Simulation summary

According to r2SCAN+rVV10, Ag5 Cl12 Hg1 (P-1) has an electron effective mass at 10° from the normal to the ab plane of 14 m_e and a me* at 6° from [110] of 21 m_e. According to r2SCAN+U, Ni2CoTi3(PO4)6 (P1) has a me* at 2° from [111] of 14 m_e, a me* at 18° from [1−10] of 41 m_e and a me* at 12° from [10−1] of 45 m_e.